Computed values

PBEsol run on In2 Si1 [#140] finished: volume = 22.2 Å³ per atom
PET-OMat-S (machine-learned potential) run on Hf2Cu3Ga [R-3m] finished: shear modulus (Hill average) = 57.66 GPa, Young's modulus (Hill average) = 150.5 GPa, elastic constant C11 = 222.1 GPa, elastic constant C12 = 82.70 GPa, elastic constant C13 = 89.55 GPa, elastic constant C33 = 193.5 GPa